Calculated properties

Q: What does HSE06 ΔSCF on r²SCAN+rVV10 geometries give for an F atom (bonded to 2 Hf of the surface) of reacted F2 (split into 2 × F (on Hf)) on hydroxyl-terminated monoclinic HfO$_{2}$ ($\bar{1}$11) (terminal OH: 2.3 nm⁻², bridging OH: 2.3 nm⁻², H$_{2}$O: 2.3 nm⁻²) (0.76 nm⁻² coverage) (remark: its lab check passed, but had no case like this; other products may be lower)?
A: The F 1s BE (vs. E$_{vac}$ of the adsorbate-free surface, one-point calibration to experiment) is 689.15 eV.